BiAl2SbO6 in Pcc2 was studied in r²SCAN+rVV10, where its formation enthalpy equals -2.3 eV/atom.
NaNiH3 in Pm-3m was studied in DFT-PBE, where its formation enthalpy equals -0.2 eV/atom.
Rb3Cu3P2 in R-3m was studied in DFT-r2SCAN, where its formation enthalpy equals -0.4 eV/atom.
Within DFT-r2SCAN, Cs2TlTaS4 in Cmc2_1 is found to have a formation enthalpy of -1.3 eV/atom.
Within r²SCAN+rVV10, HfTiN2Cl2 in P2_1/m is found to have a formation enthalpy of -2.0 eV/atom.
Tl3BO3 in P6_3/m was studied in DFT-HSE06, where its formation enthalpy equals -1.3 eV/atom.
Within DFT-r2SCAN, TlZnPO4 in P21 is found to have a formation enthalpy of -2.0 eV/atom.
AcCdInO4 in Pmc2_1 was studied in DFT-r2SCAN, where its formation enthalpy equals -2.2 eV/atom.
Within DFT-r2SCAN, NaV2O4 in I41/amd is found to have a formation enthalpy of -2.5 eV/atom.
Within DFT-r2SCAN, LiTaNb2N4 in Pnnm is found to have a formation enthalpy of -1.4 eV/atom.
Measurements on Ag2C2 (phase not stated) find a formation enthalpy of 84.5 kcal/mol (298 K). Within DFT-r2SCAN, AgC in P-6m2 is found to have a formation enthalpy of 0.9 eV/atom.
Within DFT-r2SCAN, Li2RhPb in F-43m is found to have a formation enthalpy of -0.3 eV/atom.
Within DFT-r2SCAN, MnPt2Zn in P4/mmm is found to have a formation enthalpy of -0.7 eV/atom.
Sr2FeO3Br in P4/nmm was studied in DFT-PBE, where its formation enthalpy equals -2.2 eV/atom.
Within r²SCAN+rVV10, PbMnTeO6 in P312 is found to have a formation enthalpy of -1.6 eV/atom.
In the lab, CuBr (F-43m) shows a formation enthalpy of -105 kJ/mol (zincblende, 298 K). gamma-CuBr in F-43m was studied in vdW-DF-cx, where its formation enthalpy equals -0.2 eV/atom.
Within DFT-r2SCAN, MnRhIr in Pnma is found to have a formation enthalpy of -0.3 eV/atom.
RaMn(CO3)F2 in P6_3/m was studied in DFT-r2SCAN, where its formation enthalpy equals -2.6 eV/atom.
Rb2Zn3SiP4 in C222 was studied in DFT-r2SCAN, where its formation enthalpy equals -0.5 eV/atom.
Within DFT-r2SCAN, Fe2(NH3)2S3 in C2 is found to have a formation enthalpy of -0.4 eV/atom.
Measurements on SbF3 (Ama2) find a formation enthalpy of -217.2 kcal/mol (298 K). Within PBE+D3, SbF3 in Cm is found to have a formation enthalpy of -2.3 eV/atom.
Within DFT-r2SCAN, AgInSn2S6 in I4_1/amd is found to have a formation enthalpy of -0.5 eV/atom.
AlBO3 in P6_322 was studied in DFT-r2SCAN, where its formation enthalpy equals -2.9 eV/atom.
Within DFT-r2SCAN, LaHSe in P-6m2 is found to have a formation enthalpy of -1.7 eV/atom.